DFT results

monoclinic HfO2 (space group P21/c), complex formed by a substitutional carbon impurity at the oxygen site and a substitutional lanthanum impurity at the hafnium site, charge 0, spin 1/2, on the O site with 4 Hf at a mean 2.20 Å, about C1 symmetry, nucleus: O with 4 Hf at 2.12 to 2.35 Å, 2.6 Å from the atom with the most spin | HSE06 | a_iso(¹⁷O): -12.7 MHz | A_dip(¹⁷O) (A∥ = A_iso + 2A_dip): -4.49 MHz | e²qQ/h for ¹⁷O: -1.40 MHz | asymmetry parameter η: 0.31 | site spin magnetisation (Voronoi-cell integration): 0.028 electrons | local s-channel spin population (PAW-sphere projection): 0.002 electrons